Computed values

## GaAl$_2$InPAs$_3$ (Pm, no. 6)
MS2 results
enthalpy of mixing ΔH$_{mix}$ from the Pmm2 end members GaAl$_3$PAs$_3$ and GaIn$_3$PAs$_3$: 6.533 meV/atom